According to r²SCAN+rVV10 with HSE06 band edges, cubic CdTe(100) contacted by hexagonal AuSn(10-11) (remark: this method failed a lab check: a barrier's change between two metals on one substrate) has an n-SBH of 0.484 eV and a p-SBH of 0.807 eV.
At the r²SCAN+rVV10 with HSE06 band edges level, orthorhombic PbCl2(001) contacted by cubic Pt(110), fit 2 (remark: this method failed a lab check: a barrier's change between two metals on one substrate) shows an n-SBH of 1.31 eV and a p-SBH of 2.95 eV.
At the r²SCAN+rVV10 with HSE06 band edges level, cubic LiCl(100) contacted by monoclinic MoTe2(001) (remark: this method failed a lab check: a barrier's change between two metals on one substrate) shows an n-SBH of 4.74 eV and a p-SBH of 3.15 eV.
According to r²SCAN+rVV10 with HSE06 band edges, rhombohedral MgPSe3(0001) contacted by hexagonal ThIr5(0001) (remark: this method failed a lab check: a barrier's change between two metals on one substrate) has an n-SBH of 1.67 eV and a p-SBH of 1.34 eV.
At the r²SCAN+rVV10 with HSE06 band edges level, a Tl(0001) contact to monolayer GaSe (remark: this method failed a lab check: a barrier's change between two contacts, against spectra) shows an n-SBH of 0.447 eV and a p-SBH of 2.54 eV.
According to r²SCAN with HSE06 band edges, the Be/GaP(100) contact (remark: this method failed a lab check: a barrier's change between two contacts on one III–V crystal; this method failed a lab check: a barrier's change between two nitrides or other such compounds on Si or Ge) has an n-SBH of 0.980 eV and a p-SBH of 1.25 eV.
At the r²SCAN+rVV10 with HSE06 band edges level, Ca-ended CaZrO3(010) with a Mo(110) overlayer shows an n-SBH of 1.34 eV.
At the r²SCAN+rVV10 with HSE06 band edges level, Fm-3m TiN(100) on F-43m SiC(110) (remark: this method failed a lab check: a barrier's change between two metals on one substrate) shows an n-SBH of 0.528 eV and a p-SBH of 1.70 eV.
According to r²SCAN+rVV10 with HSE06 band edges, a Tl(10-10) contact to monolayer WSSe (S side down) (remark: this method failed a lab check: a barrier's change between two contacts, against spectra) has an n-SBH of 0.236 eV and a p-SBH of 1.69 eV.
At the r²SCAN+rVV10 with HSE06 band edges level, cubic SrS(100) contacted by cubic YMg(100) (remark: this method failed a lab check: a barrier's change between two metals on one substrate) shows an n-SBH of 0.225 eV and a p-SBH of 3.19 eV.
At the r²SCAN+rVV10 with HSE06 band edges level, tetragonal GeO2(100) contacted by tetragonal NbPd3(001), fit 2 (remark: this method failed a lab check: a barrier's change between two metals on one substrate) shows an n-SBH of -0.0736 eV and a p-SBH of 3.82 eV.
At the r²SCAN+rVV10 with HSE06 band edges level, I4/mcm CuAl2(101) on Fm-3m MgO(100) (remark: this method failed a lab check: a barrier's change between two metals on one substrate) shows an n-SBH of 2.65 eV and a p-SBH of 4.05 eV.